formula & system & theory & remark & result \\
\hline
CF$_2$ on the aminated (001) surface of monoclinic HfO$_2$, carrying 3.8 bridging NH$_2$ and 3.8 bridging OH groups per nm² & 0.95 intact molecules per nm² & r²SCAN+rVV10 & the surface is metastable, as it has a lower form; at best metastable, as a reacted form is lower in r2SCAN+rVV10; a bond of the surface opens & shortest C(adsorbate)-Hf(surface) bond length 2.29 angstrom; shortest C(adsorbate)-N(surface) bond length 1.50 angstrom; largest adsorption-induced change in C-F bond length 0.084 angstrom \\
CH$_2$C(ads) on HfN(100) with Hf/N termination & - & rev-vdW-DF2 & the program warned about an electronic state & shortest adsorbate-to-substrate C–Hf bond distance 2.19 angstrom; shortest adsorbate-to-substrate H–Hf bond distance 2.10 angstrom; r(C–C) within the adsorbate 1.33 angstrom; longest C-H bond length in the adsorbate 1.17 angstrom \\